Calculated properties

compound & symmetry & functional & atomic volume [Å^3/atom] \\
\hline
Ca$_2$SF$_2$ & P$\bar{3}$m1 & r²SCAN & 17 \\
Ti$_5$WCo$_4$ & P4/mmm & EAM (force field) & 15 \\